1. isolated W adatom on Cu(100) whose top layer contains Ir at a fraction of 1/4: DFT (PBEsol) (remark: not checked against measurements; the adatom is metastable, as it's lower once it enters or rearranges the surface; it may sink or react before it hops; the adatom is partly embedded, or the surface buckles under it; the added element's arrangement is assumed) adatom migration barrier for hopping in the most favorable direction 0.502 eV, activation barrier for atomic exchange between the adatom and the surface layer 0.143 eV
2. Mg_Zr in a-Zr41Si11N48, mean over sites: PBEsol on r2SCAN geometries (remark: not checked against measurements; a learned potential made the glass) substitution energy relative to bulk Mg and bulk Zr 1.72 eV